Computed values

Q: What does r2SCAN meta-GGA give for YInF6 in P-1, no. 2?
A: The E_f is -3.60 eV atom⁻¹.

Task: estimate the r2SCAN+rVV10 result for demicheleite-(Cl) (bismuth thiochloride) in Pnma, no. 62.
Answer: net spin moment 0.00 Bohr magnetons per atom

Task: estimate the DFT (PBE) result for K2NaInSb2 in Ibam, no. 72.
Answer: mass per unit volume 3.58 g/cm^3, E_compound − E_competing phases 13 meV atom⁻¹ and E_coh 2.22 eV atom⁻¹
Measurements on K2NaInSb2 (phase not stated) find a density of 3.784 g/cm³ (calculated from X-ray cell).

Q: What does r2SCAN meta-GGA give for HfCoGe in Pnma, no. 62 (nonmagnetic calculation)?
A: The mean atomic volume is 14.9 A^3/atom.